Calculated properties

Task: estimate the r²SCAN+rVV10 result for Zr2FeNiSb2 (#122).
Answer: computed electronic band gap 0.7 eV

Task: estimate the HSE06+D3 result for MgB4O6(OH)2 (#3).
Answer: computed electronic band gap 7.9 eV

Q: What does r2SCAN give for Ag7ZrF15 (#8)?
A: The computed electronic band gap is 0.5 eV.

Task: estimate the r2SCAN result for Ir3B2 (P63/mmc) (no spin).
Answer: computed electronic band gap 0.0 eV